[HLE17] strontium palladium phosphide (Sr₂Pd₄P₃) (I4̄m2), (100) slab, slab thickness = 8.4 Å: electronic DOS in a window of about ±0.2 eV centered on the Fermi energy = 0.415 states/eV per atom
[r²SCAN] intermetallic WRu₄Al₃ (I4/mmm), (100) slab, slab thickness = 6.4 Å: electronic DOS in a window of about ±0.2 eV centered on the Fermi energy = 0.752 states/eV per atom
[rev-vdW-DF2] intermetallic VMo₂ (I4/mmm), (001) slab, slab thickness = 13.8 Å: electronic DOS in a window of about ±0.2 eV centered on the Fermi energy = 1.123 states/eV per atom
[HSE06] intermetallic Zr₂PdAl₃ (P6₃/mmc), (101̄0) slab, slab thickness = 13.9 Å: electronic DOS in a window of about ±0.2 eV centered on the Fermi energy = 0.644 states/eV per atom